Calculated properties

[r2SCAN+U] K₃CoN₆O₁₂ (space group #202): conduction-band density-of-states effective mass = 11 m_0, conduction band effective density of states Nc at 300 K = 9.2e+20 cm^-3, ΔE to next CB = 0.00 eV, valence-band hole effective mass = 14 m_0, hole DOS mass mdh = 21 m_0, effective valence band density of states (300 K) = 2.5e+21 cm^-3
[r2SCAN+rVV10] PmCsGeBr₆ (space group #149): conduction-band density-of-states effective mass = 2.5 m_0, conduction band effective density of states Nc at 300 K = 1e+20 cm^-3, ΔE to next CB = 0.24 eV, valence-band hole effective mass = 8.3 m_0, hole DOS mass mdh = 8.7 m_0, effective valence band density of states (300 K) = 6.4e+20 cm^-3
[r²SCAN] Zn₂OSe (space group #122): conduction-band density-of-states effective mass = 0.14 m_0, conduction band effective density of states Nc at 300 K = 1.3e+18 cm^-3, ΔE to next CB = 2.51 eV, valence-band hole effective mass = 1.9 m_0, hole DOS mass mdh = 5.1 m_0, effective valence band density of states (300 K) = 2.9e+20 cm^-3
[r²SCAN] BaAgAlF6 (space group P312): conduction-band density-of-states effective mass = 0.63 m_0, conduction band effective density of states Nc at 300 K = 1.2e+19 cm^-3, ΔE to next CB = 2.67 eV, valence-band hole effective mass = 41 m_0, hole DOS mass mdh = 34 m_0, effective valence band density of states (300 K) = 5e+21 cm^-3
[r2SCAN+rVV10] AcSCl (space group #14): conduction-band density-of-states effective mass = 5.4 m_0, conduction band effective density of states Nc at 300 K = 3.2e+20 cm^-3, ΔE to next CB = 0.00 eV, valence-band hole effective mass = 1.3 m_0, hole DOS mass mdh = 5.9 m_0, effective valence band density of states (300 K) = 3.6e+20 cm^-3
[r²SCAN] RaHgF4 (space group C2/c): conduction-band density-of-states effective mass = 0.60 m_0, conduction band effective density of states Nc at 300 K = 1.2e+19 cm^-3, ΔE to next CB = 1.82 eV, valence-band hole effective mass = 4.8 m_0, hole DOS mass mdh = 7.2 m_0, effective valence band density of states (300 K) = 4.9e+20 cm^-3
[r2SCAN+rVV10] MgGe₂Te₃ (space group #71): conduction-band density-of-states effective mass = 0.36 m_0, conduction band effective density of states Nc at 300 K = 5.4e+18 cm^-3, ΔE to next CB = 2.55 eV, valence-band hole effective mass = 0.12 m_0, hole DOS mass mdh = 0.34 m_0, effective valence band density of states (300 K) = 5e+18 cm^-3
[r²SCAN] oP32-Ge: conduction-band density-of-states effective mass = 0.22 m_0, conduction band effective density of states Nc at 300 K = 2.7e+18 cm^-3, ΔE to next CB = 0.66 eV, valence-band hole effective mass = 0.31 m_0, hole DOS mass mdh = 0.75 m_0, effective valence band density of states (300 K) = 1.6e+19 cm^-3; vs observed: Ge (Fd-3m): hole mass 0.3 m_e (density-of-states)
[r2SCAN+U] CrMn₃La₃SrO₁₂ (space group #146): conduction-band density-of-states effective mass = 2.3 m_0, conduction band effective density of states Nc at 300 K = 8.6e+19 cm^-3, ΔE to next CB (same spin) = 0.40 eV, separation between Ec↑ and Ec↓ = 1.57 eV, valence-band hole effective mass = 0.77 m_0, hole DOS mass mdh = 1.8 m_0
[r2SCAN+U] barium copper iron fluoride (Ba₂Cu₂FeF₁₁) (space group #145): conduction-band density-of-states effective mass = 29 m_0, conduction band effective density of states Nc at 300 K = 4e+21 cm^-3, ΔE to next CB (same spin) = 0.00 eV, hole DOS mass mdh = 22 m_0, effective valence band density of states (300 K) = 2.6e+21 cm^-3, energy offset ΔE to the next same-spin valence band = 0.00 eV
[r2SCAN+rVV10] C₂₄H₄₀CoN₂Si₂ (space group #2): conduction-band density-of-states effective mass = 9.4 m_0, conduction band effective density of states Nc at 300 K = 7.3e+20 cm^-3, ΔE to next CB (same spin) = 1.52 eV, separation between Ec↑ and Ec↓ = 0.54 eV, valence-band hole effective mass = 41 m_0, hole DOS mass mdh = 8.7 m_0
[r2SCAN+rVV10] rubidium thallium bromide (Rb₄TlBr₅) (space group #87): conduction-band density-of-states effective mass = 5.3 m_0, conduction band effective density of states Nc at 300 K = 3.1e+20 cm^-3, ΔE to next CB = 0.43 eV, valence-band hole effective mass = 1.3 m_0, hole DOS mass mdh = 5.1 m_0, effective valence band density of states (300 K) = 2.9e+20 cm^-3
[r2SCAN+rVV10] C₁₄H₈N₄S₂ (space group #14): conduction-band density-of-states effective mass = 3.2 m_0, conduction band effective density of states Nc at 300 K = 1.4e+20 cm^-3, ΔE to next CB = 0.00 eV, valence-band hole effective mass = 2.0 m_0, hole DOS mass mdh = 4.6 m_0, effective valence band density of states (300 K) = 2.5e+20 cm^-3
[r²SCAN] Na8Ga2O7 (space group P21/c): conduction-band density-of-states effective mass = 0.39 m_0, conduction band effective density of states Nc at 300 K = 6e+18 cm^-3, ΔE to next CB = 1.40 eV, valence-band hole effective mass = 18 m_0, hole DOS mass mdh = 15 m_0, effective valence band density of states (300 K) = 1.5e+21 cm^-3
[r²SCAN] CrKSeS (space group #160): conduction-band density-of-states effective mass = 1.2 m_0, conduction band effective density of states Nc at 300 K = 3.5e+19 cm^-3, ΔE to next CB (same spin) = 0.69 eV, separation between Ec↑ and Ec↓ = 0.52 eV, valence-band hole effective mass = 3.2 m_0, hole DOS mass mdh = 4.0 m_0
[r²SCAN] radium plutonium americium oxide (Ra₂PuAmO₆) (space group #225): conduction-band density-of-states effective mass = 5.1 m_0, conduction band effective density of states Nc at 300 K = 2.9e+20 cm^-3, ΔE to next CB (same spin) = 0.16 eV, valence-band hole effective mass = 1.6 m_0, hole DOS mass mdh = 8.3 m_0, effective valence band density of states (300 K) = 6e+20 cm^-3
[r2SCAN+rVV10] CsPbYI6 (space group P312): conduction-band density-of-states effective mass = 6.6 m_0, conduction band effective density of states Nc at 300 K = 4.3e+20 cm^-3, ΔE to next CB = 0.04 eV, valence-band hole effective mass = 4.0 m_0, hole DOS mass mdh = 4.3 m_0, effective valence band density of states (300 K) = 2.2e+20 cm^-3
[r²SCAN] aluminum chromium vanadium sulfide (AlCr₃VS₈) (space group #160): conduction-band density-of-states effective mass = 3.5 m_0, conduction band effective density of states Nc at 300 K = 1.6e+20 cm^-3, ΔE to next CB (same spin) = 0.16 eV, valence-band hole effective mass = 13 m_0, hole DOS mass mdh = 9.0 m_0, effective valence band density of states (300 K) = 6.7e+20 cm^-3
[r²SCAN] AcBS₃ (space group #33): conduction-band density-of-states effective mass = 6.4 m_0, conduction band effective density of states Nc at 300 K = 4.1e+20 cm^-3, ΔE to next CB = 0.00 eV, valence-band hole effective mass = 3.8 m_0, hole DOS mass mdh = 8.0 m_0, effective valence band density of states (300 K) = 5.6e+20 cm^-3
[r²SCAN] Ca₂GeAs₂ (space group #14): conduction-band density-of-states effective mass = 1.1 m_0, conduction band effective density of states Nc at 300 K = 2.7e+19 cm^-3, ΔE to next CB = 0.27 eV, valence-band hole effective mass = 1.7 m_0, hole DOS mass mdh = 3.1 m_0, effective valence band density of states (300 K) = 1.4e+20 cm^-3
[r²SCAN] yttrium scandium oxide (YSc₃O₆) (space group #11): conduction-band density-of-states effective mass = 1.1 m_0, conduction band effective density of states Nc at 300 K = 3e+19 cm^-3, ΔE to next CB = 0.78 eV, valence-band hole effective mass = 1.4 m_0, hole DOS mass mdh = 1.8 m_0, effective valence band density of states (300 K) = 6.3e+19 cm^-3
[r²SCAN] NaNpO(PO4) (space group C2/c): conduction-band density-of-states effective mass = 4.8 m_0, conduction band effective density of states Nc at 300 K = 2.7e+20 cm^-3, ΔE to next CB (same spin) = 0.06 eV, separation between Ec↑ and Ec↓ = 0.47 eV, valence-band hole effective mass = 4.6 m_0, hole DOS mass mdh = 4.8 m_0
[r²SCAN] LaMgCuP2 (space group P3m1): conduction-band density-of-states effective mass = 1.6 m_0, conduction band effective density of states Nc at 300 K = 5.2e+19 cm^-3, ΔE to next CB = 1.26 eV, valence-band hole effective mass = 0.53 m_0, hole DOS mass mdh = 1.0 m_0, effective valence band density of states (300 K) = 2.5e+19 cm^-3
[r²SCAN] radium cerium manganese sulfide (RaCe₂MnS₅) (space group #140): conduction-band density-of-states effective mass = 0.69 m_0, conduction band effective density of states Nc at 300 K = 1.4e+19 cm^-3, ΔE to next CB (same spin) = 0.16 eV, separation between Ec↑ and Ec↓ = 0.32 eV, valence-band hole effective mass = 34 m_0, hole DOS mass mdh = 9.2 m_0
[r²SCAN] Rb4GeSiO6 (space group Cm): conduction-band density-of-states effective mass = 0.45 m_0, conduction band effective density of states Nc at 300 K = 7.6e+18 cm^-3, ΔE to next CB = 2.26 eV, hole DOS mass mdh = 25 m_0, effective valence band density of states (300 K) = 3.1e+21 cm^-3, energy separation between the two highest valence bands = 0.07 eV
[r²SCAN] Sr2GdNbO6 (space group P21/c): conduction-band density-of-states effective mass = 0.56 m_0, conduction band effective density of states Nc at 300 K = 1.1e+19 cm^-3, ΔE to next CB (same spin) = 0.08 eV, separation between Ec↑ and Ec↓ = 0.15 eV, valence-band hole effective mass = 3.7 m_0, hole DOS mass mdh = 3.9 m_0
[r²SCAN] scandium chromium gallium nitride (Sc₂Cr₄Ga₃N₃) (space group #15): conduction-band density-of-states effective mass = 3.1 m_0, conduction band effective density of states Nc at 300 K = 1.4e+20 cm^-3, ΔE to next CB (same spin) = 0.02 eV, valence-band hole effective mass = 0.87 m_0, hole DOS mass mdh = 1.2 m_0, effective valence band density of states (300 K) = 3.3e+19 cm^-3
[r²SCAN] Na₃AsS₃ (space group #198): conduction-band density-of-states effective mass = 8.9 m_0, conduction band effective density of states Nc at 300 K = 6.7e+20 cm^-3, ΔE to next CB = 0.00 eV, valence-band hole effective mass = 9.9 m_0, hole DOS mass mdh = 19 m_0, effective valence band density of states (300 K) = 2.1e+21 cm^-3
[r2SCAN+rVV10] Al3Te3I (space group Pnma): conduction-band density-of-states effective mass = 0.48 m_0, conduction band effective density of states Nc at 300 K = 8.4e+18 cm^-3, ΔE to next CB = 0.00 eV, valence-band hole effective mass = 3.8 m_0, hole DOS mass mdh = 5.8 m_0, effective valence band density of states (300 K) = 3.5e+20 cm^-3
[r2SCAN+rVV10] C6H4CuN4O2 (space group P212121): conduction-band density-of-states effective mass = 12 m_0, conduction band effective density of states Nc at 300 K = 1.1e+21 cm^-3, ΔE to next CB (same spin) = 0.00 eV, separation between Ec↑ and Ec↓ = 1.51 eV, valence-band hole effective mass = 13 m_0, hole DOS mass mdh = 8.5 m_0
[r2SCAN+U] NiSbO₉P₂ (space group #62): conduction-band density-of-states effective mass = 3.4 m_0, conduction band effective density of states Nc at 300 K = 1.6e+20 cm^-3, ΔE to next CB (same spin) = 0.00 eV, valence-band hole effective mass = 8.9 m_0, hole DOS mass mdh = 6.5 m_0, effective valence band density of states (300 K) = 4.2e+20 cm^-3
[r2SCAN+rVV10] Na2Ca3PaSe6 (space group C2/m): conduction-band density-of-states effective mass = 3.6 m_0, conduction band effective density of states Nc at 300 K = 1.7e+20 cm^-3, ΔE to next CB (same spin) = 0.03 eV, separation between Ec↑ and Ec↓ = 0.16 eV, hole DOS mass mdh = 17 m_0, effective valence band density of states (300 K) = 1.7e+21 cm^-3